Fe2Co (P4/mmm), (110) surface | r2SCAN meta-GGA | surface energy 2.69 J/m2
LiBO2 (I-42d), (110) surface | r2SCAN meta-GGA | surface energy 0.86 J/m2
Co4Sc3Cr2V3O16(111) surface (P21) | r2SCAN meta-GGA | surface energy 1.64 J/m2
Pr3RhTe4(11-23) surface (R3m) | r2SCAN+rVV10 | surface energy 0.73 J/m2
ordered Mg0.5Zn0.5As2(010) surface (F222) | r2SCAN meta-GGA | surface energy 0.58 J/m2
GeSbBr(0001) surface (P-3m1) | r2SCAN+D4 | surface energy 0.09 J/m2
Ca8Ga12O25(O2) (R3m), (12-32) surface | r2SCAN meta-GGA (remark: may be polar) | surface energy 1.40 J/m2
Hg2CdTe2S(100) surface (Cmc21) | r2SCAN+rVV10 | surface energy 0.23 J/m2
SrAl2O4(111) surface (Pnma) | r2SCAN meta-GGA (remark: may be polar) | surface energy 2.08 J/m2
Cs2AuH2 (P4/mnc), (100) surface | r2SCAN+rVV10 (remark: perhaps lowered by a distortion) | surface energy 0.21 J/m2
Mg5Bi2Te2(112) surface (P-4m2) | r2SCAN+rVV10 | surface energy 0.53 J/m2
SrNd2Co2ThO8(101) surface (P4/mmm) | r2SCAN meta-GGA | surface energy 1.08 J/m2
TaNb2B4(010) surface (Immm) | r2SCAN meta-GGA | surface energy 3.20 J/m2
LiTbSe2(0001) surface (R-3m), another cut | r2SCAN meta-GGA (remark: may be polar) | surface energy 1.01 J/m2
Cs11LiPd6I12Cl24(1-20) surface (P1) | r2SCAN meta-GGA | surface energy 0.12 J/m2
ZnWN2(0001) surface (R3m) | r2SCAN meta-GGA | surface energy 1.96 J/m2
Hf2Os4AlSb (P4/mmm), (103) surface | r2SCAN meta-GGA (remark: may be polar) | surface energy 2.68 J/m2
Sc4AlN3 (Cmcm), (021) surface | r2SCAN meta-GGA | surface energy 1.56 J/m2
CuBe3 (P63/mmc), (0001) surface | r2SCAN meta-GGA | surface energy 1.99 J/m2
Li5Zn2GaN4(112) surface (I-4) | r2SCAN meta-GGA (remark: may be polar) | surface energy 1.14 J/m2
ScVOs2(331) surface (Fm-3m) | r2SCAN meta-GGA | surface energy 2.87 J/m2
Ag8HfNb7O24(11-20) surface (R3) | r2SCAN meta-GGA | surface energy 0.99 J/m2
Zn2SiO4 (R-3), (21-31) surface | r2SCAN meta-GGA | surface energy 1.08 J/m2
Mg5RhPd5Pb(114) surface (I-4m2) | r2SCAN meta-GGA | surface energy 1.22 J/m2
TiW3(013) surface (Immm) | r2SCAN meta-GGA | surface energy 3.44 J/m2
NaPb2BiS4 (P2/m), (10-2) surface | r2SCAN+rVV10 | surface energy 0.47 J/m2
ZrSn(010) surface (Cmcm) | r2SCAN meta-GGA | surface energy 0.89 J/m2
In4TiO4(110) surface (I-4) | r2SCAN+rVV10 (remark: perhaps lowered by a distortion) | surface energy 0.33 J/m2
pyrochlore Er2Pd2O7(110) surface | r2SCAN meta-GGA | surface energy 2.38 J/m2
SrBiSbO6(10-11) surface (P312) | r2SCAN meta-GGA | surface energy 0.88 J/m2
Li2Pt2Ga3Si(100) surface (P-4m2) | r2SCAN meta-GGA | surface energy 0.73 J/m2
Ni8Ir18Au (Immm), (310) surface, no spin | r2SCAN meta-GGA | surface energy 2.57 J/m2